First-principles data

We ran PBEsol+D3 on CdCu2GeTeSSe2 [Cm] (remark: doubtful: it includes the strain energy of another functional's geometry) and found that its formation energy is -0.29 eV/atom.